{"compound": "InGeS3", "space_group": "C2/m", "system": "sheet, 1 layer", "method": "HISS", "computed band gap [eV]": 2.10}
{"compound": "monoclinic Ca2Ti2SnO8", "space_group": "C2/m", "system": "(110) slab, t_film = 15.8 Å", "method": "vdW-DF2", "valence band maximum below the vacuum level [eV]": 6.56}